Computed values

Sc3As2S (P-3m1) (+3.6% biaxial strain in the (0001) plane, other dimensions held) was studied in HSE (remark: without LO-TO splitting), where its highest phonon wavenumber at q = 0 (without LO–TO splitting) equals 256 1/cm.

AgNi4W (F-43m) was studied in GGA-PBEsol, where its polarization-averaged intraband plasma energy equals 3.169 eV, its ⟨ρλ⟩ (orientational average) equals 10.24 10⁻¹⁶ Ω m², its isotropic Poisson ratio (VRH) equals 0.311, its polycrystalline longitudinal elastic wave velocity vl equals 5.622 km/s, its transverse sound velocity vt of the polycrystalline aggregate equals 2.946 km/s and its elastic-constant Debye temperature TD equals 429.0 K.

Within GGA-PBEsol, AlKO2 (I-42d) is found to have a mean electronic dielectric constant ε∞ of 2.760, a directionally averaged long-wavelength refractive index of 1.661 and a refractive index difference ne − no of -0.006. Experimentally, AlKO2 (cubic, Fd-3m) has a refractive index of 1.603 (single crystal, at 589 nm).

Within r2SCAN+SOC, Cu2CdSiSTe2Se (Cm) is found to have a V/N of 24.2 Å³/atom.